DFT results

Crystal, Symmetry, System, Method, Remark, Result
uncovered (111) face of iridium, -, "band of the rock of GeH3 bonded to Ir (mixed with the bend of IrH bonded to 9 Ir; 2 modes per cell) at the reacting site after the step GeH4 → GeH3* + H*, 1.0 nm² surface cell", rev-vdW-DF2, such values missed their lab check in r2SCAN+rVV10; the product may have lower forms, intensity-weighted mean harmonic frequency 444 cm^-1
hexagonal La2O3, -, "Si_La–F_O, charge 0, at a 4-fold site of O, C1 but nearly Cs symmetry, local vibrational mode: the highest of 2", r²SCAN, "its lab check passed, but had no case like this", harm. freq. 669 cm^-1; harmonic LVM frequency ω with ³⁰Si instead of ²⁸Si as the defect Si atom 663 cm^-1
MgO, Fm-3m, "N_O–B_Mg, charge 0, Cs symmetry, local vibrational mode: the highest of 4, shared by the defect's B and N", HSE06 at r²SCAN's lattice, "its lab check passed, but had no case like this", harm. freq. 1241 cm^-1
Si(110) slab with H atoms on the remaining surface sites, -, "band of the bend of SiH bonded to three Si (mixed with the bend of SiH bonded to Ge and two Si; 4 modes per cell) beside the reacting site before the step SiH2Cl2(g) → SiH2Cl* + Cl* (at two bonded surface atoms (bare Si and bare Ge)), 1.3 nm² surface cell", r²SCAN+rVV10, -, intensity-weighted mean harmonic frequency 625 cm^-1; harmonic wavenumber after deuteration (H → D) 467 cm^-1
"TMS-functionalized SiO2(101) (α-cristobalite, 2.4 OTMS and 2.4 OH per nm²)", -, "band of the symmetric C-H stretch of CH3 bonded to Si (the higher in wavenumber of 2 such; 2 modes per cell) at the reacting site after the step O-H* + HfCl4 → O-HfCl3* + HCl, 1.6 nm² surface cell", rev-vdW-DF2, such values missed their lab check in r2SCAN+rVV10; one of several forms of this termination; the product may have lower forms, intensity-weighted mean harmonic frequency 2941 cm^-1
zinc-blende ZnS, -, "N_S defect, charge -1, Td symmetry, local vibrational mode: the highest of 2, 3-fold degenerate", r²SCAN, -, harm. freq. 568 cm^-1; harmonic frequency calculated in the 64-atom host supercell with one k-point 565 cm^-1; harmonic LVM frequency (defect nitrogen as ¹⁵N instead of ¹⁴N) 550 cm^-1
4H-SiC, P63mc, "Be on Si's site next to interstitial O, 4H polytype, charge 0, Cs symmetry, local vibrational mode: the 2nd highest of 2", r²SCAN, may lie within the host's longitudinal optical band, harm. freq. 989 cm^-1; harmonic frequency calculated in the 96-atom host supercell with one k-point 997 cm^-1
"hydroxylated α-Al2O3(0001), with 15.3 bridging OH per nm²", -, "band of the symmetric C-H stretch of CH2 bonded to C and Ru (2 modes per cell) at the reacting site after the step Ru(dmbd)(CO)3 → Ru(dmbd)(CO)2* + CO (dmbd = 2,3-dimethylbutadiene), 1.4 nm² cell", r²SCAN+rVV10, such values missed their lab check in r2SCAN+rVV10; the product may have lower forms, intensity-weighted mean harmonic frequency 3070 cm^-1; band position with Morse anharmonic correction 2940 cm^-1; harmonic wavenumber after deuteration (H → D) 2230 cm^-1